First-principles data

When the point defect Sn_Ga in ordered In0.75Ga0.25N in No. 156 (on 1 of 4 sublattice sites) is calculated with PBE+D3 (remark: doubtful: it includes the strain energy of another functional's geometry), the substitution energy is 1.20 eV. We ran GGA-PBEsol on KCdSb (100) in No. 129 (slab thickness = 9.6 Å) and found that its VBM depth below vacuum is 3.21 eV. We ran GGA-PBE on the (110) surface of fcc Ca in Fm-3m (9.6 Å film) (remark: doubtful: it includes the strain energy of another functional's geometry) and found that its specific surface energy is 0.55 J/m^2. When the (001) surface of KSbS2 in C2/c (8.8 Å film) is calculated with LDA, the VBM depth below vacuum is 4.72 eV. We ran GGA-PBE on InAlSbAs in P3m1 (remark: doubtful: the k-mesh, or the interpolation on it, may be too coarse) and found that its modulus of rigidity (Hill average) is 23.20 GPa, its E_VRH is 60.02 GPa, its second-order elastic constant C11 is 80.95 GPa, its second-order elastic constant C12 is 39.16 GPa, its second-order elastic constant C44 is 19.82 GPa and its VRH Poisson's ratio is 0.294. When InAl2GaO6 in R3 is calculated with GGA-PBE, the a-axis length is 5.069 angstrom and the length of lattice vector c is 13.49 angstrom. We ran GGA-PBEsol on the point defect Mn_Ti (site 1 of 2) in Ti3CN2 in No. 12 (on 1 of 15 sublattice sites) and found that its N(E) within ~0.4 eV of EF is 0.370 states/eV per atom, its degree of spin polarisation around EF is 0.29 %, its total spin moment ms of the cell is 0.692 Bohr magnetons and its largest local spin magnetic moment μ_spin is 0.803 Bohr magnetons. When WReB (110) in No. 69 (slab thickness = 8.1 Å) is calculated with GGA-PBE, the specific surface energy is 3.16 J/m^2. We ran r²SCAN on Cu2GeSe3 (010) in No. 9 (slab thickness = 11.9 Å) and found that its specific surface energy is 0.41 J/m^2. We ran LDA on a 2D form of NbWS3Se in No. 8 (N = 2 layers) (remark: doubtful) and found that its work function φ is 5.88 eV. When a neutral N vacancy (site 2 of 2) in β-V2N in P-31m (27-atom cell, N-rich) is calculated with revPBE (remark: doubtful: it includes the strain energy of another functional's geometry), the defect formation energy is 2.75 eV. When the (11-20) surface of wurtzite MgTe in P63mc (9.1 Å film) is calculated with LDA, the electron affinity χ is 3.61 eV.